DFT results

When the dissociation of adsorbed SiI2 into adsorbed SiI and I on the Si-terminated (111) surface of C54-phase TiSi2 with 17.6 preadsorbed Si atoms per nm² (supercell area of 1.36 nm²) is calculated with optB88-vdW//rev-vdW-DF2 (remark: the same calculation in rev-vdW-DF2 missed its lab check on clean surfaces' barriers; the surface itself rearranges; the layer rearranges into a lower form than its reference; the layer has a lower arrangement that the search missed; the search may have missed a lower arrangement of the layer), the activation energy from the adsorbed reactant is 0.65 eV and the activation barrier for the back reaction starting from separately adsorbed products is 1.25 eV.
We ran r2SCAN with HSE06 band edges on N at an interstitial site in polar orthorhombic HfO2 in Pca2_1 (remark: a lower state may be missing) and found that its 0–0 transition energy for electron capture starting from charge state 0 is 3.43 eV, its lattice relaxation energy for electron capture by the 0 charge state is 1.31 eV and its emission FWHM at room temperature for electron capture in charge state 0 is 0.79 eV.
When Zn at an interstitial site in AlN (neutral charge state) is calculated with PBEsol (partly with r2SCAN force constants) + T-matrix (remark: not checked against measurements), the resonant frequency of phonon–defect scattering is 2.5 THz.
We ran RPBE ΔSCF on r2SCAN+rVV10 geometries on a surface Mo atom (bonded to H and 10 Mo, and to C of the adsorbate; level with the adsorbate-free surface's top heavy atom) beside the adsorbed product of the step OMe* → H2C=O* + H* (earlier: OMe is adsorbed alone) on pristine molybdenum (110) substrate (coverage 0.89 × 10¹⁴ cm⁻²) (remark: the product may have lower forms) and found that its Mo 3d5/2 binding energy (referenced to the Fermi level, calibrated to one measured line) is 227.73 eV and its XPS chemical shift of Mo 3d5/2 from the substrate component is -0.17 eV.
When the reaction SiO* → O* + Si* on Al/Rh-terminated RhAl(110) is calculated with optB88-vdW//rev-vdW-DF2 (remark: the same calculation in rev-vdW-DF2 missed its lab check), the activation energy from the adsorbed reactant is 0.67 eV and the apparent activation energy relative to the gas-phase reactant is -2.06 eV.
We ran r2SCAN ΔSCF on r2SCAN+rVV10 geometries on a surface Ru atom (bonded to 9 Ru, and to N of the adsorbate; 1.2 Å below the adsorbate-free surface's top heavy atom) beside intact adsorbed NH3 on O(2×2)/Ru(0001) surface with hcp-site O at 1/4 ML coverage (coverage 0.99 × 10¹⁴ cm⁻²) and found that its Ru 3d5/2 binding energy (referenced to the Fermi level, calibrated to one measured line) is 279.73 eV, its XPS chemical shift of Ru 3d5/2 from the substrate component is -0.27 eV, its initial-state component of the Ru 3d5/2 binding energy shift with respect to the substrate line is -0.26 eV and its final-state component of the Ru 3d5/2 CLS (referenced to the substrate line) is -0.01 eV.
We ran optB88-vdW//rev-vdW-DF2 on atomic H adsorbed on Ir(111) precovered with 11.6 F per nm² (1.03 nm² cell) (remark: the same calculation in rev-vdW-DF2 missed its lab check on clean surfaces) and found that its H2(g)-referenced formation energy is -0.43 eV and its weakening of adsorption relative to the clean surface (positive if weaker) is 0.04 eV.
When SiF2 on Co/Si-terminated CoSi(100) is calculated with detailed balance with unit sticking on RPBE//rev-vdW-DF2 (remark: the same calculation in rev-vdW-DF2 missed its lab check on binding energies), the desorption rate constant at 200 °C, log10(k/s⁻¹) is -1.0, the desorption rate constant at 300 °C, log10(k/s⁻¹) is 1.9 and the desorption rate constant at 400 °C, log10(k/s⁻¹) is 4.0.
When an O atom (bonded to 1 In, 1 Ga and 2 Zn at 1.95 to 2.13 Å) in amorphous In-Ga-Zn oxide (In:Ga:Zn = 3:1:1) (defect-free, quenched sample 1) is calculated with r2SCAN with semicore states (remark: such values missed their lab check; a learned potential made the glass), the C_Q (e²qQ/h) of ¹⁷O is 2.03 MHz.
When the reaction AcOH* → AcOH at a full inhibitor layer of acetic acid (bound by AcOH + OH* → C2H3O2* + H2O; 3.9 per nm²) on a-Ta2O5 with an OH site density of 4.7 sites/nm² (surface cell area 1.27 nm²) is calculated with transition-state theory on ωB97M-V//r2SCAN+rVV10 (remark: r2SCAN+rVV10 missed its lab check on layers' densities and losses; one patch of a glass that a learned potential made; the slab has a lower form; with estimated vibrations), the Arrhenius activation energy for product desorption into the gas phase at 250 °C is 0.47 eV and the log10 of the rate coefficient for desorption of the gaseous product in s⁻¹ at 250 °C is 11.7.
We ran LAK with a full core hole on r2SCAN geometries on an O atom (neighbours Ga at 1.91 Å (which has 5 O), Zn at 2.01 Å (4 O), In at 2.17 Å (5 O), In at 2.21 Å (5 O); 2.6 Å from the defect) at an O vacancy (charge +2; the missing O was bonded to 2 In, 1 Ga and 1 Zn; nearest metals In at 2.3 Å, Zn at 2.4 Å, In at 2.5 Å, Ga at 2.8 Å and Zn at 3.3 Å) in amorphous InGaZnO4 (a-InGaZnO4) (1 eV broadening applied, energy calibrant: measured ZnO peak) (remark: not checked against measurements; a learned potential made the glass) and found that its O K-edge σ_abs at peak 1 of 2 is 1.30 Mb and its peak absorption cross section at the oxygen K edge (2nd peak out of 2) is 0.73 Mb.
We ran r2SCAN on a single interstitial Ga atom in a-SiBCN:H with 8% H (q = +1, EF = Eg/2 above the VBM, average of the lowest-energy sites of all cells) (remark: not checked against measurements; the glass is a bond-switching model; the guest binds to a flaw of the glass in some cells; the glass settled further in some cells) and found that its formation energy with μ_Ga = E(bulk Ga) is 0.16 eV and its dissolution energy with respect to a free Ga atom is -2.68 eV.
We ran HSE06 on Cl on C's site in a stack of monoclinic HfO2(001) between Ti3AlC(001) electrodes (at a depth of 0.8 Å into the electrode from interface 1, bonded to 6 Ti, 7.5×10¹³ cm⁻²) (remark: one site in one model; the defect moves or rebonds away from this site; includes a wider rearrangement of the stack; run without spin; not checked against measurements) and found that its formation energy at the electrode's Fermi level (against Cl2 molecules and graphite) is 1.97 eV.
We ran r2SCAN on r2SCAN+rVV10 geometries on a surface Ti atom (bonded to 5 O, and to N of the adsorbate; 0.4 Å below the adsorbate-free surface's top heavy atom) beside the adsorbed product of the step SiMe3(NMe2) → SiMe3* + NMe2* on bare anatase-phase TiO2 (101) substrate (coverage 0.86 × 10¹⁴ cm⁻²) (remark: the product may have lower forms) and found that its net Bader charge of the titanium atom in the ground state is 2.25 e and its Bader charge of Ti with the core hole (hole charge included) is 2.02 e.
We ran LAK + Boltzmann transport on fcc Al(111) under a graphene monolayer (in-plane cell area 111 Å²) (remark: the same calculation in r2SCAN missed its lab check) and found that its surface diffuseness 1 − p (0 = fully specular) is 0.478 and its resistivity size-effect coefficient per surface, Δρ × t, thick-film limit is 4.62 μΩ cm nm.
When a pair of neutral V and Nb atoms in vacuum (lowest state found, a positive value means Nb is the positive end of the dipole) is calculated with scalar-relativistic r2SCAN, the dipole moment with the atoms 0.25 Å apart is 3.37 D, the dipole moment with the atoms 0.3 Å apart is 3.26 D, the dipole moment with the atoms 0.35 Å apart is 1.49 D, the dipole moment with the atoms 0.4 Å apart is 0.49 D, the dipole moment with the atoms 0.45 Å apart is -1.19 D and the dipole moment with the atoms 0.5 Å apart is -3.67 D.
When the gas-phase dissociative ionization e⁻ + Mo(O)EtCl → Mo(O)Et⁺ (rearranged) + Cl + 2 e⁻ is calculated with B2GP-PLYP-D3(BJ)//ωB97X-D3(BJ) (remark: not checked against measurements; a ground state's spin is unsure), the thermochemical threshold Eth(0 K) is 11.82 eV.
When Br adsorbed on clean Ge(100)-p(2×2) with tilted dimers, 12.5 atoms/nm² (1.28 nm² supercell) is calculated with r2SCAN+rVV10 (remark: a rebuilt layer, which a real surface needn't reach; from a provisional projection), the ⟨ICOHP⟩ of intact Ge–Ge back bonds, before modification, surface Ge sites taking up 1 added Br is -4.83 eV and the mean ICOHP of the intact Ge–Ge back bonds after modification, for surface Ge bonded to 1 added Br is -5.04 eV.
We ran r2SCAN+rVV10 on the C11b MoSi2(110) / one sheet of h-BN / C11b MoSi2(110) junction (listed from the bottom up, matched at 1:3:1 surface cells, strained by up to 2.2%, close-packed rows parallel, taking the sheet's zigzag rows) (remark: an idealized interface) and found that its interlayer spacing (between the h-BN and the upper MoSi2) is 2.74 Å, its shortest B-Si distance (between the h-BN and the upper MoSi2) is 3.08 Å, its shortest B-Mo distance (between the h-BN and the upper MoSi2) is 3.08 Å, its shortest N-Si distance (between the h-BN and the upper MoSi2) is 2.74 Å and its shortest N-Mo distance (between the h-BN and the upper MoSi2) is 2.59 Å.
When thermal ALD of rhodium on Rh(111) with [RhCl(CO)2]2 as the precursor, followed by O2 and then CH3OH (doses: 10 Pa for 2 s then 100 Pa for 10 s then 100 Pa for 10 s, with 5 s purges) is calculated with a mean-field microkinetic model on rev-vdW-DF2 (worse than guessing on published processes) (remark: this model missed its lab check; the model has no sink for the precursor's carbon, so any that stays limits growth; no growth of Rh, with solid RhO2 favoured; that may be false, as this functional puts deposition too far uphill), the net growth per cycle of rhodium at a deposition temperature of 100 °C is 0.00 atoms/nm².
We ran RPBE on r2SCAN+rVV10 geometries on one Ti atom on free-standing monolayer 1H-WS2 with two S vacancies, one in each face and as close as they can be (remark: the same calculation in r2SCAN+rVV10 missed its lab check) and found that its depth of the deepest binding site below the free-atom energy (positive if bound) is 4.03 eV, its transition-state energy for penetration relative to the free atom is 0.62 eV, its energy of the most strongly bound site measured from the adatom state on the pristine sheet is -2.48 eV and its relative energy of the pass-through transition state (zero: adatom on pristine sheet) is 2.16 eV.
When a C atom (bonded to H and 2 C; one of 5 alike) of intact adsorbed aniline on adsorbate-free CoSi2(111) cut to expose an intact Si-Co-Si sandwich layer (coverage 0.91 × 10¹⁴ cm⁻²) is calculated with r2SCAN ΔSCF on r2SCAN+rVV10 geometries (remark: its lab check passed, but had no case like this), the C 1s binding energy (referenced to the Fermi level, calibrated to one measured line) is 284.46 eV.
We ran r2SCAN+rVV10//rev-vdW-DF2 on *AlH2F → *AlH2 + *F on the Al/Ir-terminated IrAl(110) facet (remark: the same calculation in rev-vdW-DF2 missed its lab check; a bond is so stretched that an adsorbate may be little more than its pieces; the saddle has no imaginary mode on a rigid slab) and found that its activation energy from the adsorbed reactant is 1.67 eV.
When a Cu-for-In substitution in bixbyite In2O3 (charge -1, spin 1/2, on the In site with 6 O at a mean 2.19 Å, about C2 symmetry, nucleus: In with 6 O at 2.11 to 2.22 Å, 3.4 Å from the atom with the most spin, mean of 2 alike) is calculated with HSE06 (remark: the isotropic part lacks core polarization), the ¹¹⁵In hyperfine A-tensor eigenvalue with the smallest absolute value is -9.68 MHz, the intermediate-magnitude principal value of the ¹¹⁵In hyperfine tensor is -10.6 MHz and the ¹¹⁵In hyperfine A-tensor eigenvalue with the largest absolute value is -10.7 MHz.
When a Ga atom (bonded to 4 O; 3.37 Å from the defect) at an O vacancy (charge +2; the missing O was bonded to 1 Ga and 2 Zn; nearest metals Zn at 2.4 Å, Zn at 2.5 Å, Ga at 2.7 Å, In at 2.9 Å and Ga at 3.4 Å) in amorphous In-Ga-Zn oxide (In:Ga:Zn = 5:1:3) is calculated with HSE06 on r2SCAN geometries (remark: such values missed their lab check; a learned potential made the glass; the sign means little, as η is near 1), the ⁷¹Ga quadrupole coupling C_Q (eQV_zz/h) is 15.0 MHz.
When gaseous TiF3(OH) (name: trifluoro(hydroxo)titanium) is calculated with PBE0-D3(BJ)//ωB97X-D3(BJ) (remark: not checked against measurements), the vertical ionization potential is 12.95 eV, the IE_ad is 11.98 eV, the vertical electron affinity is 0.39 eV, the EA_ad is 1.18 eV and the vertical electron detachment energy of the anion is 2.17 eV.
When AlMe2Cl adsorbed on α-cristobalite SiO2(101) with 4.9 Si-CH3 per nm² (coverage 0.61 per nm², intact) is calculated with r2SCAN+rVV10 (remark: not checked against measurements; counts from the monomer, though the vapour can be largely dimers), the E_slab+ads − E_slab − E_ads,free is -0.45 eV.
We ran ωB97M-V//ωB97X-D3(BJ) on the gas-phase dissociation GeMe3I⁻ (in loosely held pieces) → GeMe2I + CH3⁻ (remark: not checked against measurements) and found that its D(0 K) is 3.47 eV.
We ran r2SCAN + harmonic transition-state theory on a dangling bond of N3≡Ga• type near the Si3N4 interface with both polar faces of GaN (0.6 Å into the GaN from interface 1, the Ga face, (0001), of GaN against Si3N4, total charge 0, reaction: Ga-H + H′2 → Ga-H′ + HH′) (remark: one path at one site in one model; the H2 is bound to the site; only H's modes are counted, with one too many at the saddle; no tunnelling; not checked against measurements) and found that its KIE (kH/kD) of the forward reaction at 125 °C is 0.9 and its KIE (kH/kD) of the forward reaction at 400 °C is 1.0.
We ran scalar-relativistic Hartree-Fock on an isolated pair of neutral K and Ni atoms (lowest electronic state found, relative to the separate atoms) (remark: not checked against measurements) and found that its potential energy of interaction with the atoms 0.2 Å apart is 10003.4 eV, its potential energy of interaction with the atoms 0.25 Å apart is 6202.3 eV, its potential energy of interaction with the atoms 0.3 Å apart is 3986.8 eV, its potential energy of interaction with the atoms 0.35 Å apart is 2673.3 eV, its potential energy of interaction with the atoms 0.4 Å apart is 1873.2 eV and its potential energy of interaction with the atoms 0.45 Å apart is 1366.0 eV.
When Mo(NH2)Cl4* → Mo(HCl)(NH)Cl3* on the Mo/N-terminated β-Mo2N(001) surface is calculated with harmonic transition-state theory on RPBE//rev-vdW-DF2, the log10 of the forward rate coefficient in s⁻¹ at 200 °C is -2.4, the log10 of the forward rate coefficient in s⁻¹ at 300 °C is 0.4, the log10 of the forward rate coefficient in s⁻¹ at 400 °C is 2.4 and the base-10 logarithm of the reverse reaction rate constant in s⁻¹ at 300 °C is 9.6.
We ran r2SCAN on r2SCAN+rVV10 geometries on reacted SiH2I2 (split into H2ISi (on Si) and I (on Si)) on bare Si(100) slab with p(2×2) dimer buckling (coverage 0.85 × 10¹⁴ cm⁻²) (remark: other products may be lower) and found that its vacuum level (VL) shift due to the adsorbate, referenced to the adsorbate-free surface is -0.41 eV.